Simulation summary

- H interstitial in low-density amorphous InGaZnO4 (4.75 g/cm³), Δμ = 0 relative to ½H2, E_F = CBM, sample 6 with 168 atoms: hybrid DFT (HSE06) (remark: a learned potential made the glass; the activation energy is too high, to judge by measurements) combined formation (lowest) and long-range migration energy, E_f + E_b, in the +1 charge state 0.49 eV